PBEsol (partly with r2SCAN force constants) + T-matrix and Boltzmann transport run on cubic carbon (Fd3̄m), Mn at a substitutional site, -1 charge state, 1 × 10²⁰ defects per cm³, excluding phonon scattering by free carriers (remark: the same calculation in r2SCAN missed its lab check on dopants that give free carriers; from a small supercell, whose images affect the defect strongly) finished: lattice contribution to the thermal conductivity at 200 K = 1060 W/(m·K), lattice contribution to the thermal conductivity at 400 K = 515 W/(m·K), lattice contribution to the thermal conductivity at 600 K = 432 W/(m·K)
r2SCAN + T-matrix and Boltzmann transport run on GaAs, As vacancy, charge state +1, free-carrier scattering neglected, defect concentration 1 × 10²⁰ cm⁻³ (remark: this method missed its lab check on dopants that give free carriers; the defect's scattering is probably a little low; a lower structure may have been missed; this charge state may not be the stable one) finished: lattice contribution to the thermal conductivity at 200 K = 21.0 W/(m·K), lattice contribution to the thermal conductivity at 400 K = 13.2 W/(m·K), lattice contribution to the thermal conductivity at 600 K = 9.86 W/(m·K)
r2SCAN + T-matrix and Boltzmann transport run on alpha-Ga2O3 (R-3c), Sb atom occupying a Ga lattice site (SbGa), defect charge q = 0, n_def = 1 × 10^20 cm^-3, orientation-averaged (remark: this method missed its lab check) finished: lattice contribution to the thermal conductivity at 200 K = 22.1 W/(m·K), lattice contribution to the thermal conductivity at 400 K = 10.5 W/(m·K), lattice contribution to the thermal conductivity at 600 K = 7.02 W/(m·K)
r2SCAN + T-matrix and Boltzmann transport run on rutile SnO2 (P42/mnm), P on Sn's site, charge +1, no free-carrier scattering, 1e20 defects/cm³, averaged over directions (remark: this method missed its lab check on dopants that give free carriers; the defect's scattering is probably a little low) finished: lattice contribution to the thermal conductivity at 200 K = 54.0 W/(m·K), lattice contribution to the thermal conductivity at 400 K = 27.0 W/(m·K), lattice contribution to the thermal conductivity at 600 K = 18.1 W/(m·K)
PBEsol (partly with r2SCAN force constants) + T-matrix and Boltzmann transport run on 3C-SiC (F-43m), Ta atom occupying a C lattice site (TaC), defect charge +3, off-center Ta resembling an interstitial next to a vacancy, scattering by free carriers excluded, 1e20 defects per cm³ (remark: the same calculation in r2SCAN missed its lab check on dopants that give free carriers; the defect's scattering is probably a little low; may not be converged in the phonon mesh) finished: lattice contribution to the thermal conductivity at 200 K = 128 W/(m·K), lattice contribution to the thermal conductivity at 400 K = 89.5 W/(m·K), lattice contribution to the thermal conductivity at 600 K = 71.2 W/(m·K)
HSE06 (partly with r2SCAN force constants) + T-matrix and Boltzmann transport run on GaInZnO4 (R3m), Fe atom occupying a Zn lattice site (FeZn), ordered cell, q = +1, 5 unpaired spins, no phonon-electron scattering, n_def = 1e20 cm⁻³, isotropic average (remark: the same calculation in r2SCAN missed its lab check on dopants that give free carriers; the defect's scattering is probably a little low; leaves out scattering by the defect's spin or reorientation; the real, disordered material conducts heat much less well) finished: lattice contribution to the thermal conductivity at 200 K = 41.8 W/(m·K), lattice contribution to the thermal conductivity at 400 K = 17.2 W/(m·K), lattice contribution to the thermal conductivity at 600 K = 10.8 W/(m·K)
r2SCAN + T-matrix and Boltzmann transport run on diamond-cubic Ge (Fd-3m), Au on Ge's site, charge -1, no free-carrier scattering, 1e20 defects/cm³ (remark: this method missed its lab check on dopants that give free carriers; rough, as its electronic state depends on the k-points; sensitive to a small gap between the defect's levels) finished: lattice contribution to the thermal conductivity at 200 K = 27.0 W/(m·K), lattice contribution to the thermal conductivity at 400 K = 17.8 W/(m·K), lattice contribution to the thermal conductivity at 600 K = 13.5 W/(m·K)
HSE06 (partly with r2SCAN force constants) + T-matrix and Boltzmann transport run on bixbyite In2O3 (Ia-3), In vacancy, In site with C2 symmetry, charge state -3, free-carrier scattering neglected, defect concentration 1 × 10²⁰ cm⁻³ (remark: the same calculation in r2SCAN missed its lab check on dopants that give free carriers; the defect's scattering is probably a little low; the change in the bonds probably reaches beyond the atoms calculated; a lower structure may have been missed; this charge state may not be the stable one) finished: lattice contribution to the thermal conductivity at 200 K = 14.8 W/(m·K), lattice contribution to the thermal conductivity at 400 K = 7.68 W/(m·K), lattice contribution to the thermal conductivity at 600 K = 5.48 W/(m·K)
HSE06 (partly with r2SCAN force constants) + T-matrix and Boltzmann transport run on GaP, B atom occupying a Ga lattice site (BGa), charge state 0, 1×10²⁰ defects per cm³ (remark: the same calculation in r2SCAN missed its lab check) finished: lattice contribution to the thermal conductivity at 200 K = 90.7 W/(m·K), lattice contribution to the thermal conductivity at 400 K = 49.9 W/(m·K), lattice contribution to the thermal conductivity at 600 K = 34.4 W/(m·K)
r2SCAN + T-matrix and Boltzmann transport run on zinc-blende BP (F-43m), interstitial Si (Si_{i}), charge state 0, 1×10²⁰ defects per cm³ (remark: this method missed its lab check) finished: lattice contribution to the thermal conductivity at 200 K = 271 W/(m·K), lattice contribution to the thermal conductivity at 400 K = 123 W/(m·K), lattice contribution to the thermal conductivity at 600 K = 87.0 W/(m·K)
r2SCAN + T-matrix and Boltzmann transport run on corundum (Al2O3), Sb atom occupying an Al lattice site (SbAl), q = -2, Sb relaxed off-site, no electron–phonon scattering, defect density 1e20 cm⁻³, isotropic average (remark: this method missed its lab check on dopants that give free carriers; the defect's scattering is probably a little low; may not be converged in the phonon mesh; the change in the bonds probably reaches beyond the atoms calculated) finished: lattice contribution to the thermal conductivity at 200 K = 35.8 W/(m·K), lattice contribution to the thermal conductivity at 400 K = 18.4 W/(m·K), lattice contribution to the thermal conductivity at 600 K = 13.2 W/(m·K)
r2SCAN + Boltzmann transport (3- and 4-phonon and isotope scattering) run on ZnO, isotropic average (remark: not checked against measurements) finished: lattice contribution to the thermal conductivity at 200 K = 82.9 W/(m·K), lattice contribution to the thermal conductivity at 300 K = 48.1 W/(m·K), lattice contribution to the thermal conductivity at 400 K = 33.1 W/(m·K), lattice contribution to the thermal conductivity at 600 K = 19.7 W/(m·K) [expt.: thermal conductivity = 54 W/(m K) (hexagonal, 300 K, mean over crystal axes)]
HSE06 (partly with r2SCAN force constants) + T-matrix and Boltzmann transport run on cubic BAs, F atom occupying an As lattice site (FAs), charge state 0, optimized geometry with off-center F, 1E20 defects/cc (remark: the same calculation in r2SCAN missed its lab check; from a small supercell, whose images affect the defect strongly) finished: lattice contribution to the thermal conductivity at 200 K = 135 W/(m·K), lattice contribution to the thermal conductivity at 400 K = 83.6 W/(m·K), lattice contribution to the thermal conductivity at 600 K = 67.7 W/(m·K)
HSE06 (partly with r2SCAN force constants) + T-matrix and Boltzmann transport run on Si, Y on a lattice site (YSi), defect charge -1, Y in a relaxed off-site position, scattering by free carriers excluded, 1e20 defects per cm³ (remark: the same calculation in r2SCAN missed its lab check on dopants that give free carriers; from a small supercell, whose images affect the defect strongly; rough, as an atom is too loosely held to be harmonic) finished: lattice contribution to the thermal conductivity at 200 K = 53.9 W/(m·K), lattice contribution to the thermal conductivity at 400 K = 36.8 W/(m·K), lattice contribution to the thermal conductivity at 600 K = 29.0 W/(m·K)
PBEsol (partly with r2SCAN force constants) + T-matrix and Boltzmann transport run on InAs, In vacancy, charge state -3, free-carrier scattering neglected, defect concentration 1 × 10²⁰ cm⁻³ (remark: the same calculation in r2SCAN missed its lab check on dopants that give free carriers; the defect's scattering is probably a little low; from a small supercell, whose images affect the defect strongly; the host's gap nearly or wholly closes in this functional; a lower structure may have been missed; this charge state may not be the stable one) finished: lattice contribution to the thermal conductivity at 200 K = 9.49 W/(m·K), lattice contribution to the thermal conductivity at 400 K = 5.84 W/(m·K), lattice contribution to the thermal conductivity at 600 K = 4.27 W/(m·K)
HSE06 (partly with r2SCAN force constants) + T-matrix and Boltzmann transport run on c-BN, O atom occupying a N lattice site (ON), charge state +1, free-carrier scattering neglected, defect concentration 1 × 10²⁰ cm⁻³ (remark: the same calculation in r2SCAN missed its lab check on dopants that give free carriers; the defect's scattering is probably a little low) finished: lattice contribution to the thermal conductivity at 200 K = 1520 W/(m·K), lattice contribution to the thermal conductivity at 400 K = 533 W/(m·K), lattice contribution to the thermal conductivity at 600 K = 386 W/(m·K)
r2SCAN + T-matrix and Boltzmann transport run on wurtzite AlN (P63mc), C on Al's site, neutral, 1 unpaired electron, C relaxed off the site, 1e20 defects/cm³, averaged over directions (remark: this method missed its lab check; leaves out scattering by the defect's spin or reorientation) finished: lattice contribution to the thermal conductivity at 200 K = 320 W/(m·K), lattice contribution to the thermal conductivity at 400 K = 145 W/(m·K), lattice contribution to the thermal conductivity at 600 K = 97.2 W/(m·K)
r2SCAN + T-matrix and Boltzmann transport run on AlAs, Mg atom occupying an Al lattice site (MgAl), charge state -1, free-carrier scattering neglected, defect concentration 1 × 10²⁰ cm⁻³ (remark: this method missed its lab check on dopants that give free carriers; the defect's scattering is probably a little low) finished: lattice contribution to the thermal conductivity at 200 K = 79.1 W/(m·K), lattice contribution to the thermal conductivity at 400 K = 42.6 W/(m·K), lattice contribution to the thermal conductivity at 600 K = 29.1 W/(m·K)
r2SCAN + T-matrix and Boltzmann transport run on zinc-blende Ge0.5Si0.5, Mn atom occupying a Ge lattice site (MnGe), ordered configuration, charge state 0, spin S = 3/2, n_def = 1 × 10²⁰ cm⁻³ (remark: this method missed its lab check; leaves out scattering by the defect's spin or reorientation; rough, as its electronic state depends on the k-points; the real, disordered material conducts heat much less well) finished: lattice contribution to the thermal conductivity at 200 K = 36.1 W/(m·K), lattice contribution to the thermal conductivity at 400 K = 24.3 W/(m·K), lattice contribution to the thermal conductivity at 600 K = 19.4 W/(m·K)
PBEsol (partly with r2SCAN force constants) + T-matrix and Boltzmann transport run on wurtzite GaN (P63mc), W on Ga's site, charge +3, no free-carrier scattering, 1e20 defects/cm³, averaged over directions (remark: the same calculation in r2SCAN missed its lab check on dopants that give free carriers; the defect's scattering is probably a little low; from a small supercell, whose images affect the defect strongly) finished: lattice contribution to the thermal conductivity at 200 K = 121 W/(m·K), lattice contribution to the thermal conductivity at 400 K = 66.4 W/(m·K), lattice contribution to the thermal conductivity at 600 K = 48.4 W/(m·K)
HSE06 (partly with r2SCAN force constants) + T-matrix and Boltzmann transport run on InP, Sb atom occupying a P lattice site (SbP), charge state 0, 1×10²⁰ defects per cm³ (remark: the same calculation in r2SCAN missed its lab check) finished: lattice contribution to the thermal conductivity at 200 K = 44.9 W/(m·K), lattice contribution to the thermal conductivity at 400 K = 24.4 W/(m·K), lattice contribution to the thermal conductivity at 600 K = 16.6 W/(m·K)
r2SCAN + T-matrix and Boltzmann transport run on monoclinic HfO2, O vacancy, 3-fold O site, q = 0, 1e20 cm⁻³ defects, isotropic average (remark: this method missed its lab check; the host's anharmonic force constants fit less well than usual; a lower structure may have been missed; this charge state may not be the stable one) finished: lattice contribution to the thermal conductivity at 200 K = 17.5 W/(m·K), lattice contribution to the thermal conductivity at 400 K = 8.67 W/(m·K), lattice contribution to the thermal conductivity at 600 K = 5.96 W/(m·K)
PBEsol (partly with r2SCAN force constants) + T-matrix and Boltzmann transport run on MgO, Ti atom occupying a Mg lattice site (TiMg), charge state +2, free-carrier scattering neglected, defect concentration 1 × 10²⁰ cm⁻³ (remark: the same calculation in r2SCAN missed its lab check on dopants that give free carriers; the defect's scattering is probably a little low) finished: lattice contribution to the thermal conductivity at 200 K = 65.5 W/(m·K), lattice contribution to the thermal conductivity at 400 K = 32.7 W/(m·K), lattice contribution to the thermal conductivity at 600 K = 21.5 W/(m·K)
HSE06 (partly with r2SCAN force constants) + T-matrix and Boltzmann transport run on zinc-blende AlP, Ge atom occupying a P lattice site (GeP), charge state -1, free-carrier scattering neglected, defect concentration 1 × 10²⁰ cm⁻³ (remark: the same calculation in r2SCAN missed its lab check on dopants that give free carriers; the defect's scattering is probably a little low) finished: lattice contribution to the thermal conductivity at 200 K = 83.8 W/(m·K), lattice contribution to the thermal conductivity at 400 K = 44.8 W/(m·K), lattice contribution to the thermal conductivity at 600 K = 31.1 W/(m·K)